{"formula": "Zn2TaN3", "sg": "Cmc2_1", "case": "Co interstitial defect (Co_i)", "xc": "the study of a defect (r2SCAN, against HSE06's band edges)", "mid-gap defect formation energy in the most favourable chemical-potential limit [eV]": 3.16, "interstitial E_f at EF = Eg/2 (elemental chemical potential) [eV]": 2.51}
{"formula": "HfZr3O8", "sg": "I-42m", "case": "interstitial O", "xc": "the study of a defect (r2SCAN, against HSE06's band edges)", "mid-gap defect formation energy in the most favourable chemical-potential limit [eV]": 1.66, "interstitial E_f at EF = Eg/2 (elemental chemical potential) [eV]": 0.56}
{"formula": "Bi2OSe2", "sg": "P4/nmm", "case": "Co at the Bi position (CoBi)", "xc": "the study of a defect (r2SCAN+rVV10, against HSE06's band edges)", "mid-gap defect formation energy in the most favourable chemical-potential limit [eV]": 1.13}
{"formula": "CdInPSe", "sg": "R3m", "case": "Fe on In's site", "xc": "the study of a defect (r2SCAN+rVV10, against HSE06's band edges)", "mid-gap defect formation energy in the most favourable chemical-potential limit [eV]": 1.67}